Computed values

We ran r2SCAN+rVV10 on the band of the symmetric C-H stretch of CH2 bonded to two C (mixed with the C-H stretch of CH bonded to two C and Ir; the higher in wavenumber of 2 such; 2 modes per cell) at the reacting site after the step O-H* + Ir(EtCp)(cod) → O-Ir(cod)* + EtCpH (cod = 1,5-cyclooctadiene) on α-cristobalite SiO2(101) with a single-silanol density of 4.9 nm⁻² (1.6 nm² supercell) (remark: such values missed their lab check in r2SCAN+rVV10; the product may have lower forms) and found that its ω_harm (lowest mode of the band) is 3027 cm-1, its highest harmonic frequency in the band is 3033 cm-1, its harmonic vibrational frequency for an electric field normal to the surface is 3032 cm-1 and its harmonic frequency for in-plane polarization is 3027 cm-1.